DFT results

At the mTASK level, Nb2CrRh in P4/mmm, No. 123 shows an electronic density of states near the Fermi level (within about 0.2 eV) of 0.671 states/eV per atom and a mean Fermi velocity ⟨vF⟩ of 4.181 10⁵ m/s.